Calculated properties

r2SCANh predicts that Al$_{5}$Mg$_{3}$ScC$_{6}$ [Cm] (remark: without LO-TO splitting) has a highest-frequency Γ mode without LO–TO splitting of 735 cm^-1.

r2SCAN+rVV10 gives MgPb$_{4}$SeS$_{4}$ [C2/m] (remark: without LO-TO splitting) a highest-frequency Γ mode without LO–TO splitting of 251 cm^-1.